{"compound": "MoMnFeAl", "space_group": "P4mm", "system": "Cu substituting for Mn, 1 in 8", "method": "r2SCAN+rVV10", "energy of substitution [eV]": 0.5}
{"compound": "Ta2Nb4As3P3", "space_group": "C2", "system": "silicon substitutional on phosphorus (next to 3 Nb and 3 Ta), site fraction 1/9", "method": "r²SCAN", "energy of substitution [eV]": 1.6}
{"compound": "Au3O4", "space_group": "P21/c", "system": "Pt substituting for Au (site 2 of 2), 1 in 12", "method": "r²SCAN", "energy of substitution [eV]": -1.0}
{"compound": "RbAgC2", "space_group": "P4/mmm", "system": "arsenic substitutional on carbon, site fraction 1/16", "method": "PBEsol", "energy of substitution [eV]": 1.7}